Simulation summary

HfSiO4 (I41/amd), P on Si's site next to a vacancy of Si, charge 0, C1 symmetry, local vibrational mode: the 2nd highest of 2; RPBE at r2SCAN's lattice (remark: its lab check passed, but had no case like this; may lie within the host's longitudinal optical band); vibrational frequency in the harmonic approximation: 1124 cm⁻¹
dissociation of adsorbed HCl into adsorbed Cl and H on the Si-terminated Mo3Si(110) surface precovered with 11.8 N per nm², 1.35 nm² surface supercell; rev-vdW-DF2 (remark: this method missed its lab check on clean surfaces' barriers; the layer has a lower arrangement that the search missed; the surface itself rearranges; counts from the reactant's rearranged layer; the top may be too high, as its layer is in a higher form than the reactant's; may include a further rebuilding of the surface; the barrier may be far too high, as the top wasn't joined to the reactant; any barrier to entering the layer is left out; no saddle, as the path falls straight to the products); energy of the highest point on the proposed path relative to the gas-phase reactant: 0.29 eV